Formula & Space group & Case & Theory & Remark & Energy of substitution [eV] \\
\hline
Sc3Te2S2 & P-1 & P substituting for S, 1 in 10 & HSE06 hybrid DFT & doubtful: it includes the strain energy of another functional's geometry & 0.86 \\